Formula & System & Functional & Remark & VB edge position at Γ relative to E_vac on the upper side [eV] & VBM weight on layer 1 from the bottom [%] & VBM weight on layer 2 from the bottom [%] & Conduction band edge at M with respect to the vacuum level above the slab [eV] & Wavefunction weight on layer 1 from the bottom at the conduction band edge E_c [%] & Wavefunction weight on layer 2 from the bottom at the conduction band edge E_c [%] \\
\hline
a bilayer of ZrSSe (S-Zr-Se from the bottom) on ZrS2 in AbC BcA stacking & sites lettered from the bottom, anions in capitals, strained to a common lattice & HSE06 on r²SCAN+rVV10 geometries & not checked against measurements & -6.408 & 0.00 & 100 & -5.217 & 59 & 41 \\